DFT results

formula & space group & system & functional & remark & result \\
\hline
RuNiGe$_{2}$ & Pmn2$_{1}$, #31 & - & GGA-PBE & without LO-TO splitting & highest phonon wavenumber at q = 0 (without LO–TO splitting) 295 cm-1 \\
wurtzite magnesium telluride(11$\bar{2}$0) surface & - & d$_{slab}$ = 13.8 Å & GGA-PBE & - & ionization potential (IP) 5.86 eV \\